formula; symmetry; functional; result
CuAsS; Pbcn, orthorhombic; DFT-HSE06; calculated smallest valence-to-conduction band separation at the same k-point 1.16 eV
Na2CuF4; P2_1/c, monoclinic; r2SCAN+U; calculated smallest valence-to-conduction band separation at the same k-point 3.11 eV
Y3RuO7; Amm2, orthorhombic; DFT-r2SCAN; formation energy -3.05 eV atom⁻¹
potassium dititanate; C2/m, monoclinic; DFT-r2SCAN; "density 3.01 g/cm^3; ΔE vs. competing phases 0 meV/atom; cohesive energy Ec 5.72 eV atom⁻¹"